Computed values

reaction Ru(C6H6)(tmm)* → Ru(cyclo[CCHCHCHCHCH])(tmm)* + H* on Ru(0001), tmm: trimethylenemethane by harmonic transition-state theory on RPBE//rev-vdW-DF2 (remark: the reactant is unbound in this method, so this means little) → log10(kf/s⁻¹) at 200 °C 6.0, log10(kf/s⁻¹) at 300 °C 7.2, log10(kf/s⁻¹) at 400 °C 8.0